{"compound": "IrO2", "space_group": "P42/mnm", "system": "dissolved Sb, rich limits set by the pure elements or spontaneous vacancies, ignoring other compounds", "method": "RPBE on r2SCAN geometries", "remark": "the same calculation in r2SCAN missed its lab check; this route is in doubt", "activation energy for Ir-vacancy-mediated diffusion at equilibrium under Ir-rich conditions, referenced to the most stable site [eV]": 6.17, "activation energy for Ir-vacancy-mediated diffusion at equilibrium under O-rich conditions, referenced to the most stable site [eV]": 4.34}